DFT results

A surface Zr atom (bonded to 6 O, and to O of the adsorbate; 1.1 Å below the adsorbate-free surface's top heavy atom) beside reacted MeOH (split into CH3O (on Zr) and H (on O)) on pristine monoclinic ZrO2(001) (areal coverage of 0.93 per square nanometer) was studied in r²SCAN on r²SCAN+rVV10 geometries (remark: the surface is metastable, as it has a lower form; other products may be lower), where its ground-state Bader charge of Zr equals 2.66 e and its Bader charge on Zr in the core-hole state, including the charge of the hole equals 2.70 e.